compound, symmetry, system, theory, remark, result
Mg3CdTe4, P-43m, "Li on Mg's site, an ordered alloy", r2SCAN+rVV10, -, "nearest-neighbour Li–Te distance, charge state +1 2.61 Å; off-center displacement of Li (charge state +1) 0.55 Å; nearest-neighbour Li–Te distance, charge state 0 2.67 Å; off-center displacement of Li (charge state 0) 0.22 Å"
Si, Fd-3m, "interstitial As at the perfect screw dislocation, Burgers vector 1/2⟨110⟩, line along ⟨110⟩, core structure: glide set, reconstructed with a double period, one defect per 15.4 Å of line", HSE06 on r2SCAN geometries, the same calculation in r2SCAN missed its lab check, "dislocation binding energy with the Fermi level at the middle of the band gap, positive if attractive, defect charge 0 in the bulk and -1 at the dislocation core 3.37 eV; E_b to the dislocation (q = -1, E_b > 0 attractive) 3.60 eV"
α-AlF3(01-12) at its sixfold site, -, "reaction Al(NMe2)2* + F* + HNMe2(g) → Al(NMe2)3* + HF(g) at a top Al atom (originally bonded to 6 F), 1.92 nm² cell", ωB97M-V//r2SCAN+rVV10, not checked against measurements; a state may be metastable, reaction energy of ligand uptake 1.16 eV
"thermal ALD of TiSi2 on Si/Ti-terminated C54-TiSi2(131) (axes a < b < c) from Ti(N(CH3)2)3Cp, then SiH4", -, "doses: 10 Pa for 2 s then 100 Pa for 10 s, with 5 s purges", a mean-field microkinetic model on optB88-vdW//rev-vdW-DF2 (worse than guessing on published processes), "this model missed its lab check; the precursor already loosens a ligand as it lands; the model has no sink for the precursor's carbon, so any that stays limits growth; saturation is unsure, as dense layers rebuild the surface; no growth of TiSi2, with solid SiC favoured; that may be false, as this functional puts deposition too far uphill", net growth per cycle (GPC) of Si at 400 °C 0.00 atoms/nm²; net growth per cycle (GPC) of Ti at 400 °C 0.00 atoms/nm²
HfO₂/SiO₂ bilayer on (001) silicon, -, Hf atom (bonded to 6 O at 1.97 to 2.20 Å; 4.9 Å into the amorphous HfO2 from the SiO2/HfO2 interface nearest the channel's upper face) in a stack, r2SCAN ΔSCF on HSE06 geometries, atoms' shifts narrowly missed their lab check; one small model of the interface; a final state kept from drawing electrons into an empty level; the frozen core made Hf's shifts 21% too large in test molecules, Hf 4f binding energy shift relative to the average inside the amorphous HfO₂ 0.05 eV
decomposition of surface-bound HCOOH to surface-bound CHOH and O on Mo(110) with 1.7 coadsorbed (CH₃)₃CN per nm², -, 1.75 nm² cell, harmonic transition-state theory on r2SCAN+rVV10//rev-vdW-DF2, the same calculation in rev-vdW-DF2 missed its lab check on clean surfaces' barriers, "log10 of the forward rate constant in s⁻¹ at 200 °C 8.9; log10 of the forward rate constant in s⁻¹ at 300 °C 9.7; log10 of the forward rate constant in s⁻¹ at 400 °C 10.2; log10(k_rev/s⁻¹) at 300 °C, per site at unit coverages -2.9"
initially adsorbate-free bixbyite Y₂O₃(111) with 3.1 O per nm² swapped for S, -, "reaction O(surface) + H2S(g) → S(surface) + H2O(g), 1.94 nm² cell", rev-vdW-DF2//r2SCAN+rVV10, not checked against measurements, ΔE_r averaged over coverage from 0 to this value 0.04 eV; ΔE_r averaged over the coverage interval starting at 1.5 nm⁻² and ending at this coverage 0.19 eV
"SiN:H (Si-rich, amorphous, H content 13 at.%, model Si₅₂N₅₆H₁₆)", -, "reaction Si-Si + NH3 → Si-NH2 + H-Si of one molecule with one Si-Si bond, at one 2.6 Å bond picked for a low transition state, with the attacked Si bonded to 2 N and 2 Si, and the leaving Si to 1 N and 3 Si at angles of 109°, 112° and 126° to the bond, at the transition state", r2SCAN+rVV10, the glass is a bond-switching model; a higher saddle may lie on the way, Bader atomic charge Q of the attacked silicon centre 2.17 e; leaving Si Bader charge 1.11 e; partial charge (Bader) on the molecule's N -1.49 e; Bader effective charge of the H atom that undergoes transfer 0.16 e
tetragonal IrO₂, No. 136, "vacancy-mediated migration of Ga, on Ir's site, paired with a vacancy of Ir, rich limits set by the pure elements or spontaneous vacancies, ignoring other compounds", PBEsol on r2SCAN geometries, the same calculation in r2SCAN missed its lab check; diffusion in real samples may be far faster, "activation energy of diffusion with equilibrium vacancies, Ir-rich 7.75 eV; activation energy of diffusion with equilibrium vacancies, O-rich 5.09 eV"
zinc-blende BN, -, "(C_B–O_N) defect complex, in its lowest form at each charge", r2SCAN, not checked against measurements, "relaxation volume of the defect with charge 0 1.6 Å³; dE_f/dε for biaxial strain in the (001) plane, tension positive, q = 0 -62 meV/%; strain sensitivity of the defect formation energy under [110] uniaxial tensile stress, signed minimum over orientations (q = 0) -123 meV/%; strain sensitivity of the defect formation energy under [110] uniaxial tensile stress, signed maximum over orientations (q = 0) 61 meV/%"
gaseous Ir(CO)3, -, name: tricarbonyliridium, G0W0@ωB97X-D3(BJ)//ωB97X-D3(BJ), not checked against measurements, "electron binding energy of occupied level 1, numbered downward from the highest with degenerate levels taken together 7.8 eV; electron binding energy of occupied level 2, numbered downward from the highest with degenerate levels taken together 8.6 eV; electron binding energy of occupied level 3, numbered downward from the highest with degenerate levels taken together 9.4 eV; electron binding energy of occupied level 4, numbered downward from the highest with degenerate levels taken together 9.8 eV; electron binding energy of occupied level 5, numbered downward from the highest with degenerate levels taken together 10.5 eV; electron binding energy of occupied level 6, numbered downward from the highest with degenerate levels taken together 10.7 eV"
Cu, Fm-3m, "cleavage through a sheet of Rh on Cu sites in the (100) plane, 3.92 Rh per nm² or 1 per 4 primitive cells of the plane, neutral cell, cut between atomic planes 1.79 Å apart", r2SCAN, -, traction at a rigid opening displacement of 2.2 Å 4.88 GPa
adsorbate-free anatase TiO₂(101), -, "etch step F2(g) → F (on 1 O) + F (on 1 Ti) (F2 breaking its F-F bond), 1.16 nm² cell", r2SCAN+rVV10, -, "ZPE correction to the activation energy from the adsorbed state -0.01 eV; ZPE(TS) − ZPE(separated reactants) 0.01 eV; ΔZPE for reactant adsorption 0.01 eV; zero-point term in the energy of reaction, referenced to the separated reactants 0.03 eV"
"In-Ga-Zn oxide (amorphous, 5:1:3 metal atomic ratio)", -, "O atom (bonded to 2 In and 2 Zn; to 2 In and 1 Zn without the defect; 3.69 Å from the defect) at interstitial H (charge -1; as a hydroxyl; nearest metals Zn at 2.4 Å, Zn at 2.5 Å, In at 2.7 Å, In at 3.0 Å and Zn at 3.1 Å)", LAK on r2SCAN geometries, "such values missed their lab check; a learned potential made the glass; it may ionize in a larger cell; metals trap two of the electrons, and in HSE06 such forms are almost never as stable as charge +1", C_Q (e²qQ/h) of ¹⁷O 1.59 MHz
amorphous In-Ga-Zn oxide (In:Ga:Zn = 1:3:2), -, "O atom (bonded to 2 Ga and 1 Zn; 3.36 Å from the defect) at interstitial H (charge -1; as a hydroxyl; nearest metals Ga at 2.5 Å, Zn at 2.5 Å, Zn at 2.6 Å, Ga at 2.7 Å and In at 2.9 Å)", r2SCAN, "such values missed their lab check; a learned potential made the glass; metals trap two of the electrons, and in HSE06 such forms are almost never as stable as charge +1; includes a lasting rearrangement of the glass", C_Q (e²qQ/h) of ¹⁷O 4.42 MHz; η_Q 0.76
"In-Ga-Zn oxide (amorphous, 1:1:2 metal atomic ratio)", -, "O atom (bonded to 4 Zn; 2.88 Å from the defect) at interstitial H (charge -1; as a hydroxyl; nearest metals Zn at 2.4 Å, Zn at 2.5 Å, Zn at 2.6 Å, Zn at 2.7 Å and In at 2.8 Å)", HSE06 on r2SCAN geometries, "such values missed their lab check; a learned potential made the glass; it may ionize in a larger cell; metals trap two of the electrons, and in HSE06 such forms are almost never as stable as charge +1", C_Q (e²qQ/h) of ¹⁷O 1.30 MHz
Al grain-boundary diffusion in the (101̄3)[12̄10] symmetric tilt GB of HCP Ru, -, -, RPBE, the same calculation in r2SCAN missed its lab check, ΔE_sub of Al relative to the most stable Al state there 0.00 eV; ΔE(Al_Ru–V_Ru) vs. the lowest-energy Al configuration there 1.75 eV
monoclinic (P21/c) HfO2 with Ti on 12.5% of the cation sites, -, "clamped to the polar phase's (001) plane at -2% biaxial strain, in its own lowest orientation, one quasi-random Hf28Ti4O64 cell", HSE06 on r2SCAN+rVV10 geometries, not checked against measurements, total energy relative to the ferroelectric orthorhombic (Pca2_1) film -65.7 meV per formula unit
"AlN(101̄0) fully terminated with NH₂ on the top Al atoms and H on the top N atoms, one per atom", -, "recoil ejection of NH from the surface, kick along the outward normal to the group NH as a whole, which has 3 N-Al bonds to the surface and whose N lies 2.61 Å below the highest atom, 0.93 nm² cell at 0 K", r2SCAN+rVV10 on r2SCAN geometries, not checked against measurements, energy cost of removing a neutral NH group with both fragment and surface held rigid 8.02 eV
cassiterite (SnO₂), -, "Fe_Sn defect, in its lowest form at each charge", HSE06, the supercell may bias an open shell's anisotropy; not checked against measurements, "P_min (q = 0), lowest principal value of the elastic dipole tensor P_ij (P > 0 for expansion) -14.1 eV; intermediate principal elastic dipole component, charge 0 (sign convention: positive = expansive) -6.7 eV; maximum eigenvalue of the elastic dipole tensor P_ij for q = 0 (positive = expansive) -3.3 eV"
"bare WC(0001), ending in W", -, "ordered monolayer of the phosphonic acid C12H27O3P (R-PO(OH)2 → RPO3H* + ½ H2, R = dodecyl)", r2SCAN+rVV10 on rev-vdW-DF2 geometries, "not checked against measurements; a small difference, which magnifies errors", "ΔE per added molecule (3.42 → 3.90 molecules/nm², ΔE < 0 favorable) -4.8 eV; ΔE per added molecule (3.90 → 4.55 molecules/nm², ΔE < 0 favorable) -5.5 eV"
interstitial H near the interface of amorphous Al2O3 on SnO(001), -, "0.0 Å into the SnO from interface 1, bonded to 1 O at charge +1, bonded to 1 Sn at charge -1, Fermi level at the VBM of SnO, against H2 molecules", HISS, one site in one model; its depth differs with its charge; not checked against measurements, formation energy of the +1 charge state -1.42 eV
Mn on a Ni site at the Σ5 (310)[001] symmetric tilt grain boundary of CaF2-type NiSi₂, -, one solute atom per 0.92 nm², PBEsol, not checked against measurements; the fracture surfaces are metastable; the cut leaves faces that lie above the crystal's plain ones, "effect of solute on work of separation, per solute atom, Rice-Wang (positive = cohesion-enhancing, negative = embrittling), ground-state solute site on either fracture surface 0.24 eV"
HfZrO₄, No. 7, "(La_Zr–N_O) defect complex, polar orthorhombic phase, Hf and Zr in alternate (001) planes, charge +2, at a 3-fold site of O, C1 symmetry", HSE06 at r2SCAN's lattice, -, mean separation of the defect's nitrogen atom from 2 neighbouring oxygen atoms 1.443 Å
hexagonal GaN, -, "(Li_Ga–Si_Ga) defect complex, charge +1, spin 1, about C1 symmetry, nucleus: Ga with 4 N at 1.92 to 1.98 Å, 1.94 Å from the atom with the most spin", DD-PBE0 on HSE06 geometries, the isotropic part lacks core polarization, Fermi contact term for ⁶⁹Ga -50.2 MHz; ⁶⁹Ga anisotropic hyperfine parameter b (A∥ = a + 2b) 0.70 MHz
bare Al(111), -, "C atom (in C6MoO5; bonded to Mo, and to 3 Al of the surface) of reacted Mo(CO)6 (split into C6MoO5 (on Al) and O (on Al)), coverage 0.91 per nm²", r2SCAN on r2SCAN+rVV10 geometries, other products may be lower, ground-state partial charge on C from Bader analysis -2.46 e; Bader charge of C with the core hole (hole charge included) -2.27 e; change in adsorbate Bader electron population from the ground state to the core-hole state (overestimates electron transfer) 0.77
pristine (001) facet of m-ZrO₂, -, "C atom (in CH3O; bonded to 3 H and O) of reacted MeOH (split into CH3O (on Zr) and H (on O)), coverage 0.93 per nm²", PBEsol ΔSCF on r2SCAN+rVV10 geometries, "not checked against measurements; the surface is metastable, as it has a lower form; other products may be lower", shift in carbon 1s binding energy from that of C bonded to 3 H and O in methanol vapor -0.84 eV
amorphous Ga-Zn-O with Ga:Zn = 1:1, -, "O atom (bonded to 2 Ga and 2 Zn; to 2 Ga and 1 Zn without the defect; 2.49 Å from the defect) at an O vacancy holding one H (charge -1; as H on metal; the missing O was bonded to 2 Ga and 1 Zn; nearest metals Zn at 1.7 Å, Ga at 1.9 Å, Zn at 2.5 Å, Zn at 3.0 Å and Ga at 3.1 Å)", LAK on r2SCAN geometries, such values missed their lab check; a learned potential made the glass; metals trap two of the electrons; includes a lasting rearrangement of the glass, C_Q (e²qQ/h) of ¹⁷O 1.66 MHz
amorphous In2O3, -, "O atom (bonded to 3 In; 2.80 Å from the defect) at an O vacancy holding two H (charge +2; as one H on metal and a hydroxyl; the missing O was bonded to 3 In; nearest metals In at 2.2 Å, In at 2.3 Å, In at 2.4 Å, In at 3.2 Å and In at 3.2 Å)", r2SCAN, "not checked against measurements; a learned potential made the glass; without the cell's charged background, about 0.2 eV higher per unit of positive charge; with the core hole its sign may differ", initial-state chemical shift of the O 1s binding energy from its mean in the defect-free film -0.05 eV; initial-state ΔBE(O 1s) vs. the same atom without the defect 0.36 eV
"initially bare amorphous HfO2, then modified (O replaced by 2 F: 10.0 per nm²)", -, "recoil ejection of HfF from the surface, kick along the outward normal to the group HfF as a whole with ligands that it shared with its neighbours, which has 5 Hf-O, 2 Hf-F and 1 F-Hf bonds to the surface and whose Hf lies 3.97 Å below the highest atom, 1.19 nm² cell at 0 K, one trajectory after a recoil of 21.07 eV, the departing fragment being the kicked atoms with any ligands that hung on them, less any that have broken away", r2SCAN molecular dynamics, "may be off, as the trajectory didn't conserve energy well; a learned potential made the glass", largest surface-ward force on the departing fragment 7.90 eV/Å; upward displacement of the departing fragment at the peak retarding force 0.76 Å
Rh(111) + 24.1 O/nm² (adsorbed on the bare surface), -, "reaction 1/2 O2(g) → O(surface), 0.75 nm² cell", RPBE//r2SCAN+rVV10, "r2SCAN+rVV10 missed its lab check; a rebuilt layer, which a real surface needn't reach; r2SCAN+rVV10's magnetism here may be an artefact", ΔE_r averaged over coverage from 0 to this value -0.80 eV; ΔE_r averaged over the coverage interval starting at 16.1 nm⁻² and ending at this coverage -0.86 eV
DB_N (back bonds to two Si) near the Si(110)/SiO₂ interface (nitrided SiO₂), -, "0.3 Å into the amorphous SiO2 from interface 2, total charge 0, reaction: N-H → bare N + H on a nearby anion", HSE06, one path at one site in one model; the end is hardly a minimum; not checked against measurements, reverse barrier 0.03 eV; reaction energy ΔE_r (E_FS − E_IS) 2.29 eV